First-principles data

compound; space group; method; result
Ag₉In₂Sn; P4/mmm, no. 123; DFT-r2SCAN; "mean net atomic charge of Ag from Bader analysis -0.12 e; mean net atomic charge of In from Bader analysis 0.44 e; mean net atomic charge of Sn from Bader analysis 0.25 e"
Sn₆P₂TeSe₃; C2/m, no. 12; r²SCAN+rVV10; "d_NN(Sn–P) 2.77 angstrom; d_NN(Sn–Se) 2.84 angstrom; d_NN(Sn–Te) 3.03 angstrom"